Within PET-OMat-S (machine-learned potential), a (111) slab of cubic La$_{6}$In$_{2}$N (#225) (slab thickness = 5.8 Å) is found to have a surface energy of 0.51 J/m².
Within r2SCAN, a (110) slab of tetragonal ordered Ta$_{1.5}$Nb$_{0.5}$Mo (#123) (slab thickness = 6.8 Å) is found to have a surface energy of 2.76 J/m².
Within r²SCAN+rVV10, a (11-20) slab of trigonal ZrNbCGe (#164) (slab thickness = 8.1 Å) (remark: doubtful: it includes the strain energy of another functional's geometry) is found to have a surface energy of 2.44 J/m².
A (11-20) slab of rhombohedral SnSi$_{3}$CGe$_{3}$ (#160) (slab thickness = 5.7 Å) was studied in PET-OMat-S (machine-learned potential), where its surface energy equals 1.02 J/m².
The (010) surface of Hg3SSe2 (Cc) (12.8 Å film) was studied in r2SCAN, where its surface energy equals 0.20 J/m².
Within PET-OMat-S (machine-learned potential), the (010) surface of VW2Si6 (Immm) (15.6 Å film) is found to have a surface energy of 2.25 J/m².
Within MACE-MPA-0 (machine-learned potential), a (110) slab of tetragonal Y$_{3}$ScIn$_{4}$ (#123) (slab thickness = 5.1 Å) is found to have a surface energy of 0.86 J/m².
Within PET-OMat-S (machine-learned potential), a (110) slab of orthorhombic Rb$_{2}$RhCo$_{2}$S$_{4}$ (#69) (slab thickness = 4.9 Å) is found to have a surface energy of 0.62 J/m².
Within PET-MAD-S 1.6 (machine-learned potential), a (010) slab of monoclinic SrW$_{2}$O$_{6}$ (#12) (slab thickness = 8.8 Å) is found to have a surface energy of 1.02 J/m².
Within MS-B86bl, a (10-11) slab of trigonal Y$_{3}$Co$_{2}$ (#164) (slab thickness = 9.8 Å) (remark: doubtful: it includes the strain energy of another functional's geometry) is found to have a surface energy of 1.07 J/m².
Within PBEsol, a (010) slab of monoclinic MgSc$_{5}$N$_{6}$ (#12) (slab thickness = 14.2 Å) is found to have a surface energy of 2.82 J/m².
Within PET-OMat-S (machine-learned potential), a (101) slab of tetragonal Ti$_{2}$TaMn$_{3}$ (#123) (slab thickness = 11.3 Å) is found to have a surface energy of 2.52 J/m².